Simulation summary

[HSEsol] (001) CsI2Br surface in Pnma, 14.5 Å film: EA = 3.9 eV